Calculated properties

optB88-vdW//r2SCAN+rVV10 gives trimethylaluminium adsorbed on a full inhibitor layer of (dimethylamino)trimethylsilane (bound by SiMe3(NMe2) + H* → SiC3H9* + C2H7N; 2.8 per nm²) on amorphous SiO₂ with 4.1×10¹⁴ OH/cm² (supercell area of 1.45 nm²) (remark: not checked against measurements; one patch of a glass that a learned potential made; the slab has a lower form) an adsorption energy for molecular (undissociated) adsorption, negative if favorable of -0.68 eV.
rev-vdW-DF2//r2SCAN+rVV10 gives aniline adsorbed on Ru(0001) at full monolayer H* coverage on fcc sites (supercell area of 1.01 nm²) (remark: not checked against measurements) an adsorption energy for molecular (undissociated) adsorption, negative if favorable of -0.68 eV.
optB88-vdW//r2SCAN+rVV10 predicts that (cyclopentadienyl)tris(dimethylamido)hafnium adsorbed on a full inhibitor layer of octylphosphonic acid (bound by OctPO3H2 → PC8H18O3* + ½ H2; 5.4 per nm²), less one molecule per cell, on clean (110) surface of tungsten (supercell area of 1.48 nm²) (remark: not checked against measurements; the reference layer relaxed to a lower form) has an adsorption energy for molecular (undissociated) adsorption, negative if favorable of -0.91 eV.
HSE06-D3(BJ)//r2SCAN+rVV10 gives H2O adsorbed on a full inhibitor layer of HCOOH (bound by HCOOH + NH2* → CHO2* + NH3; 4.3 per nm²) on amorphous Si₃N₄ with surface densities of 4.3 NH₂ and 4.3 NH per nm² (supercell area of 1.16 nm²) (remark: r2SCAN+rVV10 missed its lab check on layers' densities and losses; one patch of a glass that a learned potential made; the slab has a lower form) an adsorption energy for molecular (undissociated) adsorption, negative if favorable of -0.48 eV.